{"compound": "LaFeF6", "space_group": "Fm-3m", "system": "(001) surface, 4.3 Å film", "method": "HSE12", "largest spin moment on one atom [μB]": 4.373}
{"compound": "K2NaMnCl6", "space_group": "I4/m", "system": "neutral chlorine self-interstitial, 30-atom cell", "method": "r2SCAN", "largest spin moment on one atom [μB]": 3.734}
{"compound": "Mn2CoAl", "space_group": "F-43m", "method": "WC", "remark": "doubtful: the moment doesn't fit the electron count, so bands are partly filled on this k-mesh", "largest spin moment on one atom [μB]": 3.018}
{"compound": "MnPdTe4", "system": "(010) thin film, about 8 Å thick ({11-20} on the underlying hexagonal axes)", "method": "PBEsol", "largest spin moment on one atom [μB]": 3.435}
{"compound": "SrRuTeO6", "space_group": "P312", "method": "PBEsol", "largest spin moment on one atom [μB]": 1.236}
{"compound": "LiNbO3-type ZnTiO3", "space_group": "R3c", "system": "tungsten atom occupying a titanium lattice site, 1 in 8", "method": "PBEsol", "remark": "doubtful: two programs disagree under PBEsol", "largest spin moment on one atom [μB]": 0.833}
{"compound": "NpS2", "space_group": "P4/nmm", "system": "(001) surface, 7.5 Å film", "method": "HISS", "largest spin moment on one atom [μB]": 3.605}
{"compound": "PbMn2Br6", "space_group": "C2/m", "system": "sheet, 1 layer", "method": "r²SCAN+rVV10", "largest spin moment on one atom [μB]": 4.518}